{"formula": "a single Ta adatom on Rh(100)", "xc": "r2SCAN+rVV10", "remark": "the adatom is metastable, as it's lower once it enters or rearranges the surface; the program warned about an electronic state", "shortest distance to an Rh atom at the most stable adsorption site [Å]": 2.41, "had at the global-minimum site (zero at the clean surface's outermost atom) [Å]": 1.54, "net atomic charge from Bader analysis at the most stable site [e]": 1.18, "adatom local spin magnetic moment, magnitude, by Hirshfeld analysis at the energetically most favourable site [μB]": 0.00}